First-principles data

vdW-DF-cx predicts that LiCdAlF6 (P6322) has a net magnetization of 0.0 μ_B/atom.

DFT-r2SCAN gives Ni31Si12 (P321) a formation enthalpy of -0.5 eV per atom. Experimentally, it has a formation enthalpy of -1850 kJ/mol.

DFT-r2SCAN predicts that Sr2PI (R-3m) has an incompressibility of 31 GPa.

G₀W₀@r²SCAN gives Y3C4I2 (C2/m) (start: r²SCAN) a G_0W_0(r²SCAN) QP spectral weight Z at the Fermi energy of 0.68, a quasiparticle band narrowing at the Fermi energy (G₀W₀ on top of r²SCAN) of -1 % and a G0W0 occupied bandwidth (r2SCAN starting point) of 6.33 eV.

DFT-HSE06 gives TiMg6O8 (#12) a net magnetization of 0.0 μ_B/atom.

a learned potential, on slabs that it relaxed and DFT didn't gives FeNaRb2F6 (#225) a Wulff-averaged surface energy from slabs optimized by a machine learning interatomic potential without DFT relaxation of 0.54 J m-2, a fractional contribution of the dominant facet family to the Wulff surface area, using MLFF-relaxed rather than DFT-relaxed slabs of 48 %, an equilibrium morphology flatness from MLFF-optimised slabs without DFT re-optimisation of 1, an elongation of the Wulff polyhedron based on surface slabs relaxed by a machine-learned force field instead of DFT of 1 and a sphericity of the equilibrium crystal shape from slabs relaxed with a machine-learning potential rather than DFT of 0.97.

DFT-r2SCAN gives a (112)-oriented surface of LuAP (#62) an IP of 6.6 eV.

DFT-r2SCAN gives B2 LuIr (Pm-3m) a formation enthalpy of -1.0 eV per atom. Experimentally, it has a formation enthalpy of -171 kJ/mol (298 K, high temperature calorimetry).

DFT-HSE06 predicts that La6SiTe5 (#164) has a calculated band gap of 0.0 eV.

r²SCAN+rVV10 gives CsCuUTeSe2 (Cmcm) an average volume per atom of 32 Å3/atom.

r²SCAN+rVV10 gives CeThO4 (R-3m) a calculated band gap of 2.2 eV.

DFT-r2SCAN predicts that Ba2BiTaO6 (C2/m) has a formation enthalpy of -2.8 eV per atom.

DFT-HSE06 gives Rb2Zn2O3 (P21/m) a net magnetization of 0.0 μ_B/atom.

DFT-r2SCAN predicts that Ni4NdLa3 (#156) (remark: 4f moments left out) has a net magnetization of 0.0 μ_B/atom.

DFT-r2SCAN predicts that Li2SiN2 (#122) has an average volume per atom of 9 Å3/atom.

DFT-PBEsol gives the (310) surface of Zr4ON3 (Pm-3m) a specific surface energy of 2.0 J m-2.